Calculated properties

Compound  System  Method  Density of states within about 0.4 eV of the Fermi energy [states/eV per atom]  Spin polarization near E_F [%]  Maximum site-projected spin moment [μB]
Mn₃RhTe₈  sheet  HSE06 hybrid DFT  0.262  47.64  3.710